Computed values

crystal; space group; functional; mass per unit volume [g/cm^3]; energy above the lowest-energy combination of other phases [meV atom⁻¹]; crystal binding energy relative to isolated atoms [eV atom⁻¹]; D(EF) [per eV per atom]
CrRh; P63/mmc; r2SCAN; 9.41; 87; 4.53; 0.89